First-principles data

r2SCAN predicts that MnGaSi (#139) ((001) plane strained biaxially by +2%, remaining dimensions unchanged) has a density of states within about 0.2 eV of the Fermi energy of 0.412 states/eV per atom, an energy difference ΔE with respect to the unstrained lattice of 11.73 meV atom⁻¹ and an average of the two in-plane principal stresses (tension taken as positive) of 6.825 GPa.